LaKSiSe4 (space group P21), neutral vacant selenium site by r2SCAN+rVV10 → change of the net moment by a vacancy 0.00 μB
Ga4La3Ge4 (space group Immm), neutral vacant gallium site by r2SCAN+rVV10 → change of the net moment by a vacancy 0.00 μB
CsSbSe2 (space group P-1), neutral vacant selenium site by r2SCAN+rVV10 → change of the net moment by a vacancy 0.00 μB
WZn3N4 (space group Pmn21), neutral vacant tungsten site by r2SCAN+rVV10 → change of the net moment by a vacancy 0.00 μB
BeZnO2 (space group I-42d), neutral vacant oxygen site by r2SCAN → change of the net moment by a vacancy 0.00 μB
CdMg2Te3 (space group P3m1), neutral vacant cadmium site by r2SCAN+rVV10 → change of the net moment by a vacancy 0.00 μB
GaMnBaF7 (space group C2/c), neutral vacant manganese site by r2SCAN+U → change of the net moment by a vacancy 3 μB
ellisite (Tl3AsS3) (space group R3m), neutral vacant sulfur site by r2SCAN → change of the net moment by a vacancy 0.00 μB